| compound | system | functional | remark | result |
|---|---|---|---|---|
| the reaction Mo(CH2CHCHCH2)3* → Mo(CH2CHCHCH2)2(CH2CHCHCH)* + H* on Mo(110) precovered with 11.4 O per nm² | 1.75 nm² cell | r²SCAN+rVV10//rev-vdW-DF2 | the same calculation in rev-vdW-DF2 missed its lab check on clean surfaces' barriers; the layer has a lower arrangement that the search missed; a lower path may have been missed | forward activation barrier from the adsorbed reactant 0.71 eV |
| gaseous (COF)2 | name: oxalyl fluoride | G0W0@ωB97X-D3(BJ)//ωB97X-D3(BJ) | - | binding energy of the occupied level numbered 7 from the HOMO, degenerate sets counted once 18.2 eV; binding energy of the occupied level numbered 8 from the HOMO, degenerate sets counted once 18.3 eV; binding energy of the occupied level numbered 9 from the HOMO, degenerate sets counted once 18.7 eV; binding energy of the occupied level numbered 10 from the HOMO, degenerate sets counted once 19.3 eV |
| InMe3 adsorbed on GaAs(110), with one OH on each top Ga and one H on each top As | coverage 0.74 per nm², intact | HSE06-D3//r²SCAN+rVV10 | not checked against measurements; the surface is metastable, as it has a lower form; at best metastable, as a reacted form is lower in r2SCAN+rVV10 | energy of adsorption, negative when adsorption is favorable -1.13 eV |
| intact O2 molecule in the interstitial space of amorphous In–Ga–Zn oxide (In/Ga/Zn = 3/1/1) | - | r2SCAN | a learned potential made the glass; not checked against measurements, and a related check on crystals missed | SD of ε(0/-2) over sites next to voids 0.14 eV; SD of ε(-1/-2) over sites next to voids 0.18 eV |